DFT results

At the PBE0-D3(BJ) on r²SCAN+rVV10 geometries level, the reaction La-O + HBr → La-Br + H-O of one molecule with one La-O bond in amorphous La2O3 (at one 2.36 Å bond picked for a low product, with the attacked La bonded to 6 O, and the leaving O to 3 La at angles of 105° and 114° to the bond) (remark: a learned potential made the glass; the molecule falls apart with no barrier; the attacked bond doesn't fully break) shows a theoretical gap of the cell at Γ (in the product) of 5.42 eV. According to r²SCAN+rVV10, the reaction Hf-O + HCl → Hf-Cl + H-O of one molecule with one Hf-O bond in amorphous HfAl2O5 (at one 2.3 Å bond picked for a low transition state, with the attacked Hf bonded to 7 O, and the leaving O to 2 Al and 1 Hf at angles of 99° and 128° to the bond) (remark: a learned potential made the glass; the molecule falls apart with no barrier; the attacked bond doesn't fully break) has a theoretical gap of the cell at Γ (in the product) of 4.59 eV. According to PBE0-D3(BJ) on r²SCAN+rVV10 geometries, the reaction Zr-O + HBr → Zr-Br + H-O of one molecule with one Zr-O bond in amorphous ZrO2 (at one 1.94 Å bond picked for a low transition state, with the attacked Zr bonded to 6 O, and the leaving O to 2 Zr at an angle of 150° to the bond) (remark: a learned potential made the glass; the molecule falls apart with no barrier; the attacked bond doesn't fully break) has a theoretical gap of the cell at Γ (in the product) of 5.45 eV. At the r²SCAN+rVV10 level, the reaction Si-Si + H2S → Si-SH + H-Si of one molecule with one Si-Si bond in a-Si:H (10% H, H12Si108 cell) (at one 2.45 Å bond picked for a low product, with the attacked Si bonded to 1 H and 3 Si, and the leaving Si to 4 Si at angles of 109°, 119° and 122° to the bond) (remark: a learned potential made the glass) shows a theoretical gap of the cell at Γ (before the molecule comes) of 1.25 eV, a theoretical gap of the cell at Γ (with the molecule beside it, before it reacts) of 1.27 eV, a theoretical gap of the cell at Γ (at the transition state) of 1.24 eV and a theoretical gap of the cell at Γ (in the product) of 1.27 eV. At the PBE0-D3(BJ) on r²SCAN+rVV10 geometries level, the reaction Al-O + HF → Al-F + H-O of one molecule with one Al-O bond in LaAlO3 (amorphous) (single site picked for low TS energy, d(Al–O) = 1.78 Å, attacked Al coordination 4 O, leaving O coordination 3 Al + 1 La, angles to the bond at that O = 91°, 92°, 175°) (remark: a learned potential made the glass) shows a theoretical gap of the cell at Γ (before the molecule comes) of 6.04 eV.